formula, space group, functional, magnetization M [Bohr magnetons per atom]
RbTl2TiCl6, "P-1, no. 2", r2SCAN+U+rVV10, 0.10
Mo3SeCl7, "Cm, no. 8", r2SCAN+U+rVV10, 0.00
Eu2CuGe4O12, "P-1, no. 2", r²SCAN, 0.68
KAg2IBr8, "P-1, no. 2", r2SCAN+rVV10, 0.00
CeIrIn5, "P4/mmm, no. 123", r²SCAN, 0.00
KGe2VCl8, P-1, r2SCAN+U+rVV10, 0.17
NaAgSbBr6, P312, r2SCAN+rVV10, 0.08
VCo2Ni8, "C2/m, no. 12", r²SCAN, 0.65
CuMg30FeO32, "P4/mmm, no. 123", r2SCAN+U, 0.08
Ba2NiTeO6, "R-3m, no. 166", r2SCAN+U, 0.00
Sc13Al2, "P-1, no. 2", r²SCAN, 0.05
LaTaSn, P4/nmm, r²SCAN, 0.21
Sr2Fe2OSe2F2, "I4/mmm, no. 139", r²SCAN, 0.00
SrCrP2O7, "P21/c, no. 14", r2SCAN+U, 0.00
Sc6Ga5Sb, "Cmmm, no. 65", r²SCAN, 0.00
CsTlRhCl6, "P312, no. 149", r2SCAN+rVV10, 0.00
CrMnGaC, "R3m, no. 160", r²SCAN, 0.00
Zn2CoF6, "C2/c, no. 15", r2SCAN+U, 0.00
TiTaZn2, "P4/mmm, no. 123", r²SCAN, 0.22
CoNi9Al2, P-1, r²SCAN, 0.48
Cs4NpS4, "I-42m, no. 121", r2SCAN+rVV10, 0.00
Sr2NpO4, "Pbam, no. 55", r²SCAN, 0.43
UV2Al20, "Fd-3m, no. 227", r²SCAN, 0.00
Sc2I3Cl, "C2/m, no. 12", r2SCAN+rVV10, 0.00